Calculated properties

We ran r2SCAN molecular dynamics on the recoil ejection of AlF from the surface of initially bare Al(110), then modified (added F: 2.2 per nm²) (kick along the outward normal to the group AlF as a whole, which has 7 Al-Al bonds to the surface and whose Al lies 1.67 Å below the highest atom, 0.90 nm² cell at 0 K, one trajectory after a recoil of 2.483 eV) and found that its force pulling the AlF back (at 16.58 fs) is 1.15 eV/Å, its force pulling the AlF back (at 35.56 fs) is 1.22 eV/Å, its force pulling the AlF back (at 58.45 fs) is 0.92 eV/Å, its force pulling the AlF back (at 84.6 fs) is 0.58 eV/Å, its force pulling the AlF back (at 120.56 fs) is 0.36 eV/Å and its force pulling the AlF back (at 166.33 fs) is 0.16 eV/Å.